Relaxed structures from a DFT study of these cases:
- an N vacancy with added H near the interface of h-BN on monolayer MoS2
- an N vacancy near the interface of h-BN on monolayer MoS2

They can include metastable forms and reference structures, such as a clean host or a free molecule. Learned potentials proposed many of the starting structures, and made any amorphous part.

A periodic cell (B126HMo26N126S52, charge +1), relaxed in r2SCAN+rVV10:
331
Lattice="11.4384 0 0 0 19.8119 0 0 0 16.3476" pbc="T T T"
S 1.987 0.038 1.527
S 10.345 0.797 1.526
S 7.266 1.56 1.528
S 4.187 2.324 1.532
S 1.107 3.083 1.532
S 9.464 3.843 1.532
S 6.383 4.607 1.537
S 3.304 5.369 1.54
S 0.227 6.129 1.537
S 8.583 6.892 1.538
S 5.502 7.655 1.542
S 2.426 8.416 1.539
S 10.787 9.178 1.535
S 7.704 9.941 1.536
S 4.625 10.701 1.536
S 1.547 11.462 1.532
S 9.906 12.226 1.53
S 6.826 12.986 1.53
S 3.746 13.746 1.528
S 0.665 14.511 1.527
S 9.025 15.274 1.526
S 5.948 16.035 1.526
S 2.867 16.799 1.525
S 11.223 17.562 1.524
S 8.147 18.324 1.524
S 5.069 19.087 1.526
Mo 8.586 0.288 3.082
Mo 5.508 1.05 3.084
Mo 2.426 1.812 3.086
Mo 10.784 2.572 3.086
Mo 7.705 3.334 3.088
Mo 4.625 4.097 3.092
Mo 1.545 4.858 3.092
Mo 9.904 5.62 3.091
Mo 6.824 6.384 3.095
Mo 3.744 7.147 3.096
Mo 0.666 7.908 3.093
Mo 9.025 8.671 3.091
Mo 5.944 9.434 3.094
Mo 2.866 10.195 3.091
Mo 11.226 10.957 3.087
Mo 8.146 11.72 3.087
Mo 5.066 12.48 3.087
Mo 1.986 13.242 3.084
Mo 10.345 14.005 3.082
Mo 7.266 14.766 3.082
Mo 4.187 15.528 3.082
Mo 1.105 16.291 3.081
Mo 9.465 17.053 3.08
Mo 6.388 17.815 3.08
Mo 3.308 18.577 3.081
Mo 0.226 19.339 3.081
S 1.986 0.034 4.638
S 10.344 0.793 4.639
S 7.267 1.554 4.64
S 4.186 2.317 4.642
S 1.106 3.077 4.643
S 9.465 3.838 4.644
S 6.384 4.602 4.647
S 3.304 5.365 4.649
S 0.227 6.128 4.647
S 8.586 6.892 4.648
S 2.425 8.419 4.649
S 10.787 9.182 4.646
S 7.706 9.946 4.646
S 4.625 10.706 4.647
S 1.546 11.468 4.643
S 9.906 12.231 4.641
S 6.827 12.991 4.641
S 3.745 13.751 4.64
S 0.664 14.514 4.638
S 9.025 15.276 4.637
S 5.948 16.036 4.637
S 2.866 16.799 4.637
S 11.223 17.562 4.636
S 8.147 18.322 4.636
S 5.069 19.084 4.637
S 5.503 7.656 4.651
N 8.634 0.298 7.925
B 8.907 1.712 7.94
N 10.268 2.185 7.949
N 2.915 10.203 7.938
B 3.187 11.622 7.947
N 8.634 13.506 7.947
B 9.725 19.165 7.941
B 7.272 19.637 7.945
B 4.821 0.296 7.985
B 2.37 0.767 7.985
N 6.182 0.77 7.955
N 3.732 1.241 7.978
B 11.358 1.239 7.952
N 1.281 1.712 7.961
B 6.456 2.183 7.956
B 4.004 2.654 7.959
N 7.818 2.657 7.963
B 1.552 3.126 7.956
N 5.366 3.128 7.969
N 2.914 3.6 7.957
B 10.54 3.599 7.98
N 0.463 4.072 7.978
B 8.091 4.07 8.006
B 5.64 4.541 7.997
N 9.451 4.544 8.026
B 3.185 5.013 7.97
N 7 5.015 8.04
B 0.733 5.486 7.992
N 4.549 5.487 8.008
N 2.096 5.958 7.982
B 9.723 5.957 8.048
N 11.083 6.43 8.035
B 4.821 6.901 8.004
B 2.367 7.373 7.974
N 3.732 7.844 7.988
B 11.355 7.845 8.013
N 1.278 8.316 7.98
B 6.456 8.79 8.022
N 10.266 8.788 8.031
B 4.004 9.262 7.96
N 7.816 9.259 8.037
B 1.551 9.733 7.952
N 5.366 9.731 7.981
B 10.539 10.204 7.984
N 0.463 10.675 7.957
B 8.089 10.676 7.988
B 5.639 11.149 7.96
N 9.45 11.146 7.976
N 7 11.618 7.966
B 0.736 12.092 7.954
N 4.549 12.091 7.957
N 2.099 12.563 7.963
B 9.724 12.563 7.953
B 7.272 13.036 7.956
N 11.086 13.034 7.959
B 4.822 13.509 7.984
B 2.371 13.98 8.004
N 6.183 13.979 7.978
N 3.733 14.45 8.025
B 11.359 14.45 7.981
N 1.282 14.921 8.022
B 8.907 14.922 7.954
B 6.455 15.395 7.989
N 10.27 15.393 7.971
B 4.005 15.866 8.047
N 7.817 15.865 7.964
B 1.555 16.336 8.042
N 5.366 16.337 8.031
B 10.543 16.808 7.979
N 0.465 17.279 8.02
B 8.09 17.28 7.957
B 5.638 17.751 8.011
N 9.452 17.751 7.951
B 3.188 18.222 8.046
N 6.999 18.223 7.968
B 0.737 18.693 8.003
N 4.549 18.695 8.029
N 2.098 19.166 8.026
N 11.086 19.637 7.96
B 7.274 6.428 8.06
N 8.633 6.901 8.082
N 6.182 7.372 8.062
B 8.906 8.316 8.051
N 2.916 16.808 8.07
N 4.834 0.294 11.246
N 2.382 0.767 11.247
B 6.196 0.761 11.245
B 3.743 1.23 11.242
B 1.292 1.705 11.245
N 6.47 2.18 11.239
N 4.018 2.651 11.234
B 7.832 2.651 11.246
N 1.566 3.124 11.239
B 5.38 3.107 11.231
B 2.924 3.58 11.231
N 10.556 3.6 11.249
B 0.478 4.067 11.245
N 8.103 4.073 11.249
N 5.653 4.537 11.241
B 9.47 4.542 11.246
N 3.202 5.009 11.241
B 7.023 5.008 11.246
N 0.756 5.487 11.246
B 2.106 5.955 11.246
N 9.744 5.959 11.24
N 7.294 6.431 11.241
B 11.104 6.433 11.24
B 8.667 6.906 11.231
N 2.383 7.377 11.242
N 11.373 7.848 11.236
B 1.284 8.329 11.23
N 8.925 8.32 11.235
N 6.475 8.791 11.241
B 10.286 8.796 11.237
N 4.015 9.264 11.242
B 7.847 9.271 11.232
N 1.566 9.736 11.234
B 5.383 9.743 11.247
B 2.919 10.22 11.232
N 10.555 10.207 11.242
B 0.475 10.685 11.241
N 8.106 10.679 11.241
N 5.652 11.145 11.25
B 9.468 11.155 11.245
N 3.199 11.622 11.241
B 7.016 11.624 11.248
N 0.749 12.094 11.247
B 4.561 12.096 11.248
B 2.108 12.57 11.246
N 7.285 19.636 11.25
B 8.646 0.294 11.251
N 11.369 1.24 11.251
N 8.919 1.713 11.25
B 10.282 2.181 11.25
B 4.552 5.421 11.281
B 6.262 7.396 11.278
B 3.699 7.889 11.282
N 9.737 12.565 11.251
N 7.285 13.033 11.252
B 11.097 13.039 11.251
N 4.834 13.504 11.252
B 8.647 13.508 11.252
N 2.382 13.979 11.252
B 6.195 13.979 11.253
B 3.744 14.45 11.252
N 11.369 14.45 11.254
B 1.292 14.923 11.254
N 8.918 14.92 11.254
N 6.467 15.39 11.254
B 10.279 15.393 11.254
N 4.016 15.863 11.254
B 7.829 15.863 11.254
N 1.564 16.336 11.254
B 5.378 16.334 11.253
B 2.926 16.806 11.253
N 10.552 16.807 11.255
B 0.475 17.278 11.254
N 8.101 17.278 11.254
N 5.651 17.749 11.252
B 9.462 17.749 11.254
N 3.199 18.221 11.252
B 7.012 18.219 11.252
N 0.747 18.693 11.253
B 4.561 18.689 11.25
B 2.109 19.161 11.251
N 9.735 19.165 11.253
B 11.096 19.634 11.252
N 4.838 6.902 11.526
H 4.846 6.902 12.567
N 8.647 6.899 14.445
N 2.93 16.807 14.436
B 4.835 0.294 14.518
B 2.384 0.765 14.52
N 6.197 0.768 14.547
N 3.746 1.24 14.53
B 11.372 1.238 14.55
N 1.295 1.711 14.543
N 7.832 2.655 14.545
B 10.554 3.597 14.523
N 0.477 4.071 14.531
B 8.106 4.067 14.513
N 9.465 4.542 14.482
N 7.015 5.013 14.51
B 0.746 5.484 14.53
B 9.737 5.955 14.464
B 7.292 6.425 14.503
N 11.098 6.428 14.476
N 6.196 7.37 14.542
B 11.369 7.843 14.5
B 8.92 8.315 14.468
B 6.472 8.791 14.543
N 10.281 8.786 14.474
N 7.83 9.257 14.491
B 10.553 10.202 14.518
N 0.477 10.673 14.549
B 8.104 10.675 14.525
N 9.465 11.144 14.525
N 7.014 11.617 14.548
N 2.113 12.562 14.545
B 9.738 12.562 14.549
N 11.1 13.032 14.544
B 4.836 13.508 14.526
B 2.386 13.979 14.504
N 6.198 13.977 14.53
N 3.747 14.449 14.483
B 11.374 14.449 14.525
N 1.297 14.92 14.485
B 6.47 15.393 14.517
N 10.284 15.391 14.536
B 4.019 15.865 14.46
N 7.832 15.863 14.541
B 1.569 16.335 14.466
N 5.38 16.336 14.474
B 10.557 16.806 14.528
N 0.48 17.277 14.488
B 8.104 17.278 14.546
B 5.652 17.75 14.492
B 3.202 18.221 14.459
N 7.014 18.221 14.534
B 0.752 18.692 14.502
N 4.563 18.693 14.474
N 2.113 19.164 14.479
N 11.101 19.636 14.543
N 8.649 0.296 14.575
B 8.922 1.71 14.561
B 6.471 2.18 14.556
N 10.283 2.183 14.551
B 4.018 2.652 14.565
B 1.565 3.124 14.557
N 5.381 3.127 14.562
N 2.929 3.598 14.575
B 5.657 4.536 14.569
B 3.196 5.01 14.598
N 4.564 5.486 14.599
N 2.111 5.957 14.572
B 2.378 7.371 14.594
N 3.747 7.842 14.621
N 1.293 8.314 14.551
B 4.018 9.264 14.61
B 1.565 9.732 14.572
N 5.381 9.73 14.576
N 2.929 10.202 14.597
B 5.653 11.15 14.567
B 3.202 11.621 14.572
B 0.751 12.091 14.55
N 4.564 12.09 14.561
B 7.287 13.035 14.551
N 8.649 13.504 14.556
B 8.922 14.921 14.551
N 9.467 17.749 14.554
B 9.739 19.163 14.561
B 7.287 19.635 14.555
B 4.837 6.9 14.651

A periodic cell (B126HMo26N126S52, net moment 1 μB), relaxed in r2SCAN+rVV10:
331
Lattice="11.4384 0 0 0 19.8119 0 0 0 16.3476" pbc="T T T"
S 4.637 0.103 1.531
S 1.557 0.863 1.53
S 9.914 1.627 1.529
S 6.835 2.389 1.528
S 3.758 3.151 1.527
S 0.678 3.915 1.526
S 9.035 4.679 1.525
S 5.957 5.444 1.523
S 2.878 6.205 1.525
S 11.237 6.969 1.526
S 8.156 7.729 1.525
S 5.077 8.491 1.525
S 1.996 9.257 1.527
S 10.358 10.018 1.528
S 7.277 10.779 1.528
S 4.193 11.543 1.529
S 1.115 12.305 1.531
S 9.479 13.066 1.531
S 6.397 13.829 1.532
S 3.314 14.591 1.532
S 0.238 15.351 1.533
S 8.599 16.113 1.533
S 5.517 16.874 1.533
S 2.436 17.633 1.533
S 10.796 18.393 1.532
S 7.716 19.156 1.532
Mo 11.236 0.359 3.083
Mo 8.156 1.123 3.082
Mo 5.077 1.884 3.08
Mo 1.998 2.645 3.079
Mo 10.355 3.409 3.078
Mo 7.276 4.172 3.075
Mo 4.198 4.934 3.075
Mo 1.119 5.696 3.076
Mo 9.476 6.458 3.076
Mo 6.397 7.221 3.077
Mo 3.317 7.983 3.076
Mo 0.238 8.746 3.078
Mo 8.597 9.508 3.078
Mo 5.517 10.27 3.078
Mo 2.436 11.033 3.081
Mo 10.797 11.794 3.082
Mo 7.718 12.556 3.082
Mo 4.636 13.32 3.084
Mo 1.557 14.082 3.085
Mo 9.918 14.843 3.086
Mo 6.839 15.605 3.086
Mo 3.757 16.366 3.086
Mo 0.678 17.126 3.086
Mo 9.038 17.888 3.086
Mo 5.958 18.65 3.085
Mo 2.878 19.41 3.084
S 4.637 0.108 4.636
S 1.557 0.868 4.636
S 9.914 1.632 4.634
S 6.835 2.395 4.631
S 3.759 3.156 4.631
S 0.677 3.918 4.631
S 9.033 4.681 4.629
S 5.956 5.442 4.627
S 2.88 6.205 4.628
S 11.236 6.967 4.629
S 8.156 7.728 4.628
S 5.076 8.489 4.628
S 1.997 9.252 4.63
S 10.356 10.013 4.631
S 7.276 10.774 4.632
S 4.195 11.538 4.633
S 1.116 12.301 4.636
S 9.478 13.062 4.637
S 6.397 13.825 4.637
S 3.315 14.589 4.638
S 0.238 15.35 4.64
S 8.599 16.112 4.639
S 5.518 16.875 4.639
S 2.437 17.634 4.639
S 10.796 18.396 4.639
S 7.717 19.16 4.637
N 6.324 0.514 7.948
B 6.597 1.929 7.95
B 5.779 4.287 7.934
N 7.141 4.758 7.936
N 4.688 5.231 7.939
B 7.414 6.173 7.922
B 4.961 6.646 7.918
N 8.775 6.645 7.947
N 6.324 7.118 7.913
N 3.872 7.59 7.934
B 9.047 8.062 7.938
B 6.596 8.535 7.932
N 10.409 8.533 7.947
B 4.145 9.006 7.945
N 7.958 9.006 7.948
B 1.694 9.477 7.943
B 10.681 9.949 7.944
N 0.605 10.42 7.944
B 1.695 16.08 7.948
B 10.681 16.552 7.945
N 0.605 17.024 7.935
B 4.962 0.042 7.953
N 8.776 0.043 7.972
B 2.51 0.515 7.991
B 0.061 0.986 8.021
N 3.872 0.987 7.978
N 1.422 1.458 8.038
B 9.049 1.457 7.993
N 10.41 1.929 8.04
B 4.144 2.401 7.977
N 7.959 2.401 7.976
B 1.693 2.873 8.042
N 5.506 2.873 7.952
N 3.055 3.345 8.017
B 10.682 3.343 8.044
B 8.232 3.814 7.972
N 9.592 4.287 8.017
B 3.326 4.758 7.982
B 0.876 5.23 8.025
N 2.237 5.702 8.001
B 9.865 5.701 7.987
N 11.226 6.173 8.007
B 2.51 7.117 7.957
B 0.059 7.588 7.963
N 1.421 8.06 7.955
N 5.507 9.478 7.965
N 3.056 9.949 7.962
B 8.23 10.422 7.979
B 5.78 10.894 8.009
N 9.591 10.893 7.973
B 3.329 11.364 7.99
N 7.141 11.364 8.03
B 0.877 11.836 7.955
N 4.691 11.835 8.037
N 2.24 12.307 7.983
B 9.863 12.309 7.982
B 7.413 12.78 8.045
N 11.226 12.779 7.963
B 4.963 13.251 8.05
N 8.774 13.251 8.025
B 2.512 13.722 7.987
B 0.06 14.194 7.955
N 3.873 14.193 8.031
N 1.422 14.665 7.957
B 9.046 14.666 8
B 6.596 15.137 8.039
N 10.408 15.137 7.961
B 4.146 15.608 8.006
N 7.957 15.608 8.017
N 5.507 16.079 8.022
N 3.057 16.551 7.968
B 8.23 17.023 7.976
B 5.779 17.494 7.978
N 9.591 17.496 7.955
B 3.328 17.967 7.959
N 7.14 17.967 7.969
B 0.877 18.44 7.957
N 4.69 18.439 7.961
N 2.239 18.912 7.966
B 9.865 18.911 7.965
B 7.414 19.382 7.954
N 11.227 19.384 7.983
N 0.604 3.816 8.066
N 6.324 13.722 8.072
B 6.325 7.115 11.127
N 6.596 1.925 11.249
N 4.145 2.397 11.248
B 7.958 2.394 11.243
B 5.506 2.864 11.236
B 3.055 3.338 11.242
B 0.605 3.811 11.248
N 8.23 3.812 11.234
N 5.779 4.284 11.22
B 9.593 4.282 11.235
B 7.141 4.749 11.204
N 3.329 4.756 11.235
N 0.878 5.228 11.249
B 4.688 5.222 11.205
B 2.238 5.699 11.234
N 9.865 5.7 11.235
N 7.413 6.172 11.189
B 11.228 6.171 11.24
N 4.964 6.643 11.189
B 8.781 6.643 11.204
N 2.512 7.115 11.234
N 0.061 7.587 11.246
B 3.869 7.589 11.205
B 1.422 8.06 11.241
N 9.048 8.058 11.22
N 6.596 8.528 11.187
B 10.412 8.532 11.236
N 4.145 9.001 11.22
B 7.963 9.005 11.204
N 1.694 9.473 11.249
B 5.504 9.478 11.204
B 3.054 9.948 11.237
N 10.682 9.945 11.25
N 8.23 10.415 11.235
N 5.779 10.887 11.235
B 9.593 10.89 11.245
B 7.141 11.362 11.237
B 4.688 11.834 11.245
N 4.962 0.038 11.257
B 8.774 0.037 11.256
N 2.511 0.51 11.257
B 6.323 0.507 11.253
N 0.059 0.982 11.257
B 3.872 0.979 11.252
B 1.421 1.452 11.254
N 9.046 1.454 11.254
B 10.409 1.924 11.252
N 1.694 2.869 11.253
N 10.681 3.341 11.251
B 0.605 10.419 11.251
N 3.327 11.36 11.25
N 0.876 11.831 11.258
B 2.238 12.305 11.255
N 9.864 12.303 11.257
N 7.413 12.774 11.254
B 11.226 12.776 11.257
N 4.961 13.246 11.256
B 8.775 13.248 11.255
N 2.51 13.718 11.26
B 6.323 13.719 11.255
N 0.059 14.19 11.261
B 3.872 14.191 11.258
B 1.421 14.662 11.259
N 9.046 14.661 11.26
N 6.595 15.133 11.26
B 10.408 15.134 11.259
N 4.144 15.605 11.261
B 7.957 15.605 11.259
N 1.693 16.076 11.261
B 5.506 16.076 11.259
B 3.055 16.548 11.259
N 10.68 16.548 11.26
B 0.604 17.02 11.259
N 8.229 17.02 11.26
N 5.778 17.491 11.26
B 9.591 17.491 11.259
N 3.327 17.963 11.259
B 7.14 17.962 11.258
N 0.876 18.435 11.259
B 4.689 18.434 11.257
B 2.238 18.906 11.257
N 9.863 18.907 11.259
N 7.412 19.378 11.258
B 11.225 19.378 11.257
H 6.316 7.093 13.232
N 6.319 7.104 14.272
N 0.602 3.8 14.442
N 6.323 13.713 14.443
N 8.776 0.028 14.544
B 2.51 0.5 14.521
B 0.061 0.969 14.49
N 3.872 0.975 14.534
N 1.421 1.444 14.473
B 9.051 1.438 14.52
N 10.41 1.913 14.47
B 4.14 2.385 14.529
N 7.96 2.384 14.536
B 1.689 2.853 14.465
N 5.505 2.863 14.548
N 3.05 3.329 14.492
B 10.684 3.322 14.463
B 8.241 3.786 14.535
B 5.775 4.264 14.55
N 9.593 4.27 14.491
B 3.309 4.735 14.523
B 0.87 5.21 14.483
N 4.68 5.215 14.546
N 2.231 5.687 14.509
B 9.874 5.676 14.519
B 7.46 6.116 14.514
N 11.223 6.157 14.504
B 4.894 6.61 14.519
N 8.776 6.628 14.541
B 0.053 7.572 14.547
B 9.05 8.051 14.547
B 6.605 8.588 14.498
B 4.135 8.999 14.539
N 7.955 8.999 14.538
N 5.505 9.472 14.517
N 3.055 9.934 14.54
B 8.233 10.428 14.528
B 5.778 10.901 14.494
N 9.591 10.884 14.541
B 3.327 11.357 14.518
N 7.14 11.357 14.478
N 4.689 11.827 14.474
N 2.239 12.293 14.533
B 9.864 12.303 14.533
B 7.413 12.778 14.467
B 4.962 13.246 14.464
N 8.774 13.241 14.491
B 2.512 13.712 14.531
N 3.873 14.183 14.488
B 9.047 14.658 14.518
B 6.596 15.129 14.479
B 4.146 15.599 14.513
N 7.957 15.598 14.502
N 5.507 16.069 14.498
B 8.23 17.012 14.543
B 5.779 17.484 14.54
N 7.141 17.955 14.549
N 2.239 18.9 14.549
N 11.227 19.37 14.532
B 4.961 0.029 14.561
N 6.324 0.503 14.566
B 6.598 1.912 14.559
N 7.143 4.741 14.551
B 2.489 7.099 14.553
N 3.863 7.575 14.556
N 1.413 8.046 14.559
N 10.401 8.519 14.556
B 1.688 9.464 14.566
B 10.678 9.94 14.566
N 0.602 10.406 14.569
B 0.876 11.826 14.56
N 11.226 12.767 14.555
B 0.06 14.184 14.564
N 1.423 14.653 14.563
N 10.409 15.125 14.558
B 1.695 16.069 14.571
N 3.057 16.54 14.551
B 10.682 16.541 14.574
N 0.606 17.012 14.583
N 9.592 17.483 14.563
B 3.329 17.956 14.558
B 0.878 18.426 14.559
N 4.69 18.428 14.556
B 9.866 18.896 14.551
B 7.414 19.368 14.562

A periodic cell (B126HMo26N126S52, net moment 1 μB), relaxed in r2SCAN+rVV10:
331
Lattice="11.4384 0 0 0 19.8119 0 0 0 16.3476" pbc="T T T"
S 4.567 0.011 1.529
S 1.487 0.771 1.529
S 9.844 1.535 1.531
S 6.765 2.299 1.535
S 3.689 3.059 1.536
S 0.607 3.822 1.536
S 8.962 4.585 1.538
S 5.886 5.346 1.543
S 2.81 6.108 1.542
S 11.165 6.87 1.538
S 8.084 7.63 1.541
S 5.007 8.391 1.542
S 1.928 9.154 1.538
S 10.285 9.915 1.535
S 7.205 10.675 1.536
S 4.125 11.439 1.534
S 1.046 12.202 1.531
S 9.407 12.963 1.529
S 6.326 13.726 1.529
S 3.245 14.49 1.527
S 0.168 15.251 1.526
S 8.529 16.014 1.526
S 5.447 16.777 1.526
S 2.366 17.537 1.525
S 10.726 18.299 1.526
S 7.647 19.063 1.528
Mo 11.165 0.263 3.081
Mo 8.086 1.026 3.083
Mo 5.007 1.787 3.086
Mo 1.927 2.548 3.086
Mo 10.284 3.312 3.087
Mo 7.206 4.074 3.091
Mo 4.128 4.836 3.093
Mo 1.048 5.599 3.091
Mo 9.405 6.362 3.092
Mo 6.327 7.123 3.095
Mo 3.248 7.886 3.093
Mo 0.167 8.648 3.089
Mo 8.526 9.409 3.09
Mo 5.446 10.172 3.09
Mo 2.366 10.935 3.086
Mo 10.726 11.696 3.084
Mo 7.647 12.457 3.084
Mo 4.566 13.221 3.082
Mo 1.486 13.983 3.08
Mo 9.848 14.744 3.079
Mo 6.768 15.507 3.079
Mo 3.686 16.269 3.079
Mo 0.608 17.029 3.078
Mo 8.968 17.791 3.079
Mo 5.888 18.553 3.08
Mo 2.807 19.313 3.08
S 4.566 0.006 4.634
S 1.486 0.766 4.635
S 9.844 1.53 4.636
S 6.765 2.292 4.639
S 3.687 3.053 4.641
S 0.606 3.817 4.64
S 8.964 4.582 4.642
S 5.887 5.343 4.646
S 2.808 6.107 4.645
S 11.166 6.872 4.643
S 8.086 7.633 4.645
S 5.006 8.395 4.646
S 1.926 9.16 4.641
S 10.287 9.92 4.639
S 7.207 10.681 4.64
S 4.124 11.445 4.638
S 1.045 12.207 4.635
S 9.408 12.967 4.635
S 6.326 13.73 4.634
S 3.243 14.493 4.633
S 0.168 15.253 4.632
S 8.529 16.015 4.632
S 5.446 16.776 4.632
S 2.365 17.536 4.632
S 10.726 18.296 4.632
S 7.647 19.059 4.633
B 4.988 0.068 7.949
N 6.35 0.541 7.946
B 10.707 9.976 7.949
N 0.631 10.446 7.946
B 0.903 11.863 7.947
B 1.721 16.107 7.94
B 10.707 16.579 7.942
N 0.631 17.051 7.925
B 0.904 18.466 7.937
N 2.265 18.939 7.948
B 9.891 18.937 7.95
B 7.44 19.408 7.949
N 8.802 0.069 7.958
B 2.537 0.541 7.975
B 0.086 1.012 7.998
N 3.898 1.014 7.973
N 1.448 1.485 8.021
B 9.075 1.483 7.979
B 6.623 1.954 7.954
N 10.436 1.956 8.024
B 4.17 2.427 7.989
N 7.985 2.427 7.978
B 1.719 2.898 8.046
N 5.532 2.9 7.976
N 3.081 3.372 8.042
B 10.708 3.369 8.044
B 8.258 3.84 7.988
B 5.806 4.312 7.978
N 9.619 4.313 8.033
B 3.351 4.784 8.03
N 7.167 4.785 7.98
N 4.715 5.258 8.013
B 9.891 5.727 8.012
B 7.441 6.199 7.966
N 11.251 6.2 8.037
B 4.987 6.673 7.977
N 8.801 6.671 7.981
B 2.534 7.143 8.004
N 6.349 7.144 7.973
B 0.084 7.615 7.988
N 3.898 7.616 8
N 1.447 8.086 7.989
B 9.073 8.088 7.961
B 6.623 8.563 7.964
N 10.434 8.559 7.965
B 4.171 9.034 7.975
N 7.984 9.032 7.967
B 1.719 9.504 7.956
N 5.533 9.504 7.987
N 3.082 9.975 7.973
B 8.256 10.45 7.983
B 5.806 10.922 8.011
N 9.617 10.919 7.974
B 3.355 11.393 7.983
N 7.167 11.392 8.03
N 4.717 11.863 8.03
N 2.266 12.333 7.971
B 9.89 12.336 7.981
B 7.439 12.808 8.045
N 11.252 12.806 7.959
B 4.989 13.279 8.043
N 8.801 13.278 8.029
B 2.539 13.75 7.976
B 0.086 14.222 7.952
N 3.9 14.22 8.023
N 1.449 14.692 7.95
B 9.073 14.693 8.006
B 6.622 15.165 8.046
N 10.434 15.164 7.966
B 4.172 15.636 8.003
N 7.983 15.636 8.029
N 5.533 16.107 8.028
N 3.083 16.578 7.962
B 8.256 17.05 7.982
B 5.805 17.521 7.983
N 9.617 17.522 7.954
B 3.355 17.994 7.95
N 7.167 17.994 7.976
N 4.716 18.466 7.96
N 11.253 19.411 7.959
N 0.63 3.842 8.078
B 0.901 5.256 8.054
N 2.263 5.729 8.053
N 6.35 13.749 8.073
N 4.982 0.063 11.246
N 2.53 0.535 11.246
B 6.343 0.529 11.245
B 3.891 0.999 11.242
B 1.439 1.474 11.245
N 6.617 1.949 11.241
N 4.165 2.42 11.236
B 7.979 2.419 11.248
N 1.713 2.893 11.241
B 5.527 2.876 11.234
B 3.071 3.349 11.234
B 0.625 3.836 11.247
N 5.8 4.306 11.246
B 9.617 4.311 11.248
N 3.349 4.778 11.246
N 0.903 5.256 11.249
B 2.253 5.724 11.25
N 9.89 5.728 11.241
N 7.44 6.2 11.248
B 11.251 6.202 11.242
B 8.814 6.675 11.234
N 2.53 7.146 11.245
N 0.081 7.617 11.236
B 1.431 8.098 11.232
N 9.071 8.088 11.236
N 6.622 8.559 11.248
B 10.433 8.565 11.237
N 4.163 9.033 11.246
B 7.994 9.04 11.234
N 1.713 9.505 11.235
B 3.066 9.989 11.233
N 10.702 9.975 11.242
N 8.253 10.446 11.241
B 0.622 10.453 11.24
B 9.615 10.923 11.243
N 3.346 11.391 11.24
B 7.163 11.392 11.248
N 0.896 11.862 11.245
B 4.708 11.865 11.247
B 2.255 12.338 11.244
N 9.884 12.333 11.249
B 11.245 12.808 11.248
N 2.529 13.748 11.249
N 3.347 17.989 11.25
B 4.708 18.458 11.249
B 2.257 18.93 11.249
N 7.433 19.404 11.25
B 8.794 0.063 11.251
N 0.078 1.008 11.25
N 9.066 1.482 11.251
B 10.429 1.95 11.251
N 10.702 3.369 11.251
N 8.25 3.842 11.251
B 7.17 4.776 11.252
B 4.699 5.189 11.288
B 6.408 7.164 11.292
B 3.845 7.658 11.289
B 5.529 9.512 11.251
N 5.799 10.913 11.251
N 7.432 12.801 11.252
N 4.981 13.273 11.251
B 8.794 13.277 11.251
B 6.343 13.747 11.252
N 0.079 14.219 11.25
B 3.891 14.219 11.25
B 1.439 14.692 11.25
N 9.066 14.689 11.252
N 6.615 15.16 11.253
B 10.427 15.162 11.251
N 4.164 15.632 11.251
B 7.976 15.632 11.252
N 1.712 16.105 11.251
B 5.525 16.103 11.252
B 3.074 16.574 11.251
N 10.7 16.576 11.252
B 0.622 17.047 11.251
N 8.249 17.047 11.252
N 5.798 17.518 11.251
B 9.61 17.518 11.252
B 7.16 17.988 11.251
N 0.895 18.462 11.251
N 9.883 18.934 11.252
B 11.244 19.403 11.251
N 4.984 6.67 11.54
H 4.979 6.667 12.581
N 0.624 3.84 14.433
N 6.344 13.746 14.431
N 8.795 0.067 14.543
B 2.53 0.538 14.525
B 0.08 1.009 14.5
N 3.892 1.012 14.532
N 1.442 1.483 14.479
B 9.069 1.48 14.525
N 10.429 1.954 14.478
B 4.163 2.424 14.534
N 7.978 2.425 14.536
B 1.711 2.895 14.466
N 3.074 3.37 14.488
B 10.701 3.366 14.463
B 8.253 3.836 14.54
N 9.611 4.311 14.483
B 3.341 4.78 14.537
B 0.892 5.253 14.469
N 2.256 5.727 14.499
B 9.884 5.724 14.508
N 11.244 6.197 14.477
B 0.076 7.612 14.527
N 1.44 8.084 14.541
N 10.427 8.556 14.543
B 8.25 10.448 14.533
B 5.8 10.921 14.517
N 9.611 10.916 14.529
B 3.349 11.391 14.531
N 7.16 11.389 14.485
N 4.71 11.86 14.484
N 2.259 12.331 14.531
B 9.883 12.334 14.52
B 7.433 12.806 14.462
N 11.245 12.803 14.539
B 4.983 13.277 14.463
N 8.794 13.275 14.474
B 2.532 13.748 14.523
B 0.08 14.219 14.547
N 3.893 14.217 14.477
N 1.442 14.689 14.548
B 9.066 14.691 14.496
B 6.616 15.162 14.458
N 10.428 15.161 14.535
B 4.166 15.633 14.497
N 7.977 15.633 14.474
N 5.527 16.104 14.474
N 3.076 16.576 14.537
B 8.25 17.047 14.52
B 5.799 17.519 14.519
N 9.611 17.52 14.547
B 3.348 17.991 14.549
N 7.16 17.991 14.527
N 4.71 18.463 14.54
N 2.259 18.936 14.55
B 9.885 18.934 14.55
N 11.246 19.408 14.539
B 4.982 0.066 14.554
N 6.344 0.538 14.559
B 6.617 1.951 14.562
N 5.526 2.898 14.558
B 5.801 4.307 14.593
N 7.16 4.783 14.581
N 4.707 5.257 14.593
B 7.437 6.195 14.606
N 8.794 6.669 14.555
B 2.523 7.14 14.562
N 6.341 7.142 14.638
N 3.891 7.612 14.607
B 9.067 8.086 14.565
B 6.617 8.563 14.608
B 4.164 9.036 14.595
N 7.977 9.03 14.569
B 1.712 9.502 14.566
N 5.526 9.502 14.572
N 3.075 9.972 14.56
B 10.7 9.974 14.555
N 0.624 10.444 14.559
B 0.896 11.861 14.554
B 1.715 16.105 14.559
B 10.701 16.576 14.558
N 0.625 17.048 14.574
B 0.897 18.464 14.561
B 7.434 19.405 14.553
B 4.979 6.67 14.679
